DFT results

When Os replacing Ru at the I_1 fault, (0001) plane, in hexagonal elemental ruthenium (P6_3/mmc) is calculated with RPBE on r²SCAN geometries (remark: not checked against measurements), the segregation energy (on the site nearest the fault plane, negative if bound) is 0.016 eV and the segregation energy (on the lowest site near the fault, negative if bound) is -0.007 eV.
We ran r²SCAN (VASP) on Mn substituting for Ga at the (110) antiphase boundary in cubic gallium monophosphide (F-43m) (after shear displacement parallel to the boundary plane, starting from the ideal structure, defect charge q = -1) (remark: not checked against measurements; the reference site may not be converged) and found that its segregation energy (on the site nearest the fault plane, negative if bound) is 0.479 eV and its segregation energy (on the lowest site near the fault, negative if bound) is -0.125 eV.